Q: What does GGA-PBEsol give for the Re$_{\mathrm{Fe}}$ defect in L12-ordered Fe$_3$Pt (1 in every 24 substituted) (remark: doubtful)?
A: The DOS within ~0.4 eV of E$_F$ is 1.234 states/eV per atom, the spin polarization near the Fermi level is -17.34 %, the total magnetic moment per cell is 57.11 μB and the maximum local spin moment is 2.622 μB.

Task: estimate the DFT-LDA result for the Cd$_{\mathrm{Zn}}$ defect (next to 2 Ni and 7 Zn) in NiZn$_6$ in Cmcm, no. 63 (1 in every 24 substituted).
Answer: DOS within ~0.4 eV of E$_F$ 0.266 states/eV per atom

Q: What does r2SCAN+SOC give for TiHf$_2$C$_2$N in P3m1, no. 156?
A: The DOS within ~0.4 eV of E$_F$ is 0.205 states/eV per atom.

Q: What does r2SCAN meta-GGA give for the Ga$_{\mathrm{Ge}}$ defect in Mn$_6$Ge$_2$P in P$\bar{6}$2m, no. 189 (1 in every 6 substituted)?
A: The DOS within ~0.4 eV of E$_F$ is 0.511 states/eV per atom, the spin polarization near the Fermi level is -37.48 %, the total magnetic moment per cell is 51.17 μB and the maximum local spin moment is 3.217 μB.

Task: estimate the r2SCAN+rVV10 result for Ag$_2$V$_3$S$_6$Te in P$\bar{6}$2m, no. 189.
Answer: DOS within ~0.4 eV of E$_F$ 0.425 states/eV per atom

Task: estimate the DFT-LDA result for the V$_{\mathrm{Ga}}$[0] defect (3-fold site) in Ba$_6$Ga$_5$N in R$\bar{3}$c, no. 167 (24-site supercell).
Answer: DOS within ~0.4 eV of E$_F$ 0.534 states/eV per atom

Task: estimate the r2SCAN+SOC result for the V$_{\mathrm{As}}$[0] defect in SrAg$_6$As$_2$ in P4/mmm, no. 123 (36-site supercell).
Answer: DOS within ~0.4 eV of E$_F$ 0.278 states/eV per atom

Q: What does rev-vdW-DF2 give for the In$_{\mathrm{Mg}}$ defect (10-fold site) in Mg$_4$PtSn in R$\bar{3}$m, no. 166 (doped with 2.08% indium) (remark: doubtful: the k-mesh, or the interpolation on it, may be too coarse)?
A: The DOS within ~0.4 eV of E$_F$ is 0.372 states/eV per atom.

Task: estimate the GGA-PBEsol result for SrZn2AlSi in C2.
Answer: DOS within ~0.4 eV of E$_F$ 0.233 states/eV per atom

Q: What does GGA-PBEsol give for Y4ZrSi3 in P-31m?
A: The DOS within ~0.4 eV of E$_F$ is 0.781 states/eV per atom.

Q: What does AM05 give for cubic strontium nickelate (remark: doubtful)?
A: The DOS within ~0.4 eV of E$_F$ is 1.107 states/eV per atom and the maximum local spin moment is 0.323 μB.

Q: What does r2SCAN+rVV10+SOC give for Hf$_2$Pd$_2$Te$_7$Cl in Cm, no. 8 (well-separated dopants)?
A: The DOS within ~0.4 eV of E$_F$ is 0.399 states/eV per atom.

Task: estimate the HSE06 hybrid DFT result for Ta$_3$Si$_5$C$_8$ in Pm, no. 6.
Answer: DOS within ~0.4 eV of E$_F$ 0.266 states/eV per atom

Task: estimate the r2SCAN meta-GGA result for the Ti$_{\mathrm{Te}}$[0] defect in titanium(II) telluride in P4/nmm, no. 129 (32-site supercell).
Answer: DOS within ~0.4 eV of E$_F$ 0.699 states/eV per atom

Task: estimate the HSE06 hybrid DFT result for the V$_{\mathrm{Pt}}$[0] defect (next to 8 Pt and 4 Ti) in TiPt$_6$Ga in P4/mmm, no. 123 (32-site supercell).
Answer: DOS within ~0.4 eV of E$_F$ 0.365 states/eV per atom

Q: What does r2SCAN meta-GGA give for La$_4$CoSb$_2$ in Cmmm, no. 65?
A: The DOS within ~0.4 eV of E$_F$ is 0.628 states/eV per atom and the ω$_{max}$(Γ) of the simulation cell is 143.4 cm⁻¹.

Task: estimate the TM result for the Ga$_{\mathrm{Zr}}$[0] defect in ordered ZrPtGa$_{0.5}$Al$_{0.5}$ in P$\bar{6}$m2, no. 187 (36-site supercell) (remark: doubtful: the cells may differ in a second way, such as a distortion that only some of them made, so their differences needn't come from the stated change).
Answer: DOS within ~0.4 eV of E$_F$ 0.620 states/eV per atom

Task: estimate the r2SCAN+SOC result for the Ti$_{\mathrm{Au}}$[0] defect in Ti$_3$AuH$_3$ in Pm$\bar{3}$n, no. 223 (28-site supercell).
Answer: DOS within ~0.4 eV of E$_F$ 0.467 states/eV per atom

Q: What does r2SCAN meta-GGA give for Cu substituting for Au (next to 6 Al and 4 Au) in Au3Al2 in Pnma (1 in 24)?
A: The DOS within ~0.4 eV of E$_F$ is 0.222 states/eV per atom.

Task: estimate the HSE06 hybrid DFT result for copper germanium telluride in Imm2, no. 44.
Answer: DOS within ~0.4 eV of E$_F$ 0.092 states/eV per atom

Task: estimate the OFR2 result for a neutral Sr vacancy in Sr6Mg2N in Fm-3m (36-atom cell).
Answer: DOS within ~0.4 eV of E$_F$ 0.944 states/eV per atom

Q: What does GGA-PBEsol give for the Pd$_{\mathrm{Y}}$[0] defect in Y$_3$PdIn$_2$Al$_3$ in P31m, no. 157 (27-site supercell)?
A: The DOS within ~0.4 eV of E$_F$ is 0.441 states/eV per atom.

Task: estimate the GGA-PBEsol result for the V$_{\mathrm{Te}}$[0] defect (next to 3 Pd and 1 Ta) in a sheet of TaPdNiTe$_3$ (36-site supercell).
Answer: DOS within ~0.4 eV of E$_F$ 0.432 states/eV per atom

Q: What does vdW-DF give for Nb$_3$Au$_2$ in I4/mmm, no. 139?
A: The DOS within ~0.4 eV of E$_F$ is 0.654 states/eV per atom.